Computed values

Calculations on Rb3LiPu2O6 (C2/m) with r²SCAN shifted to the HSE06 gap yield a direct-transition absorption onset at α = 1 × 10⁴ cm⁻¹ of 2.94 eV, a calculated absorption edge offset above Eg of 0.31 eV, a direct-transition absorption onset at α = 10 × 10⁴ cm⁻¹ of 3.13 eV, an α at 589 nm (direct transitions only) of 0.00 per μm and an ideal solar cell efficiency for a 0.5 μm thick absorber with direct absorption only of 5.3 %.

With r²SCAN+U, we obtain for Ni5SnO4(BO3)2 (Pnma) an average electron effective mass of 0.50 m₀.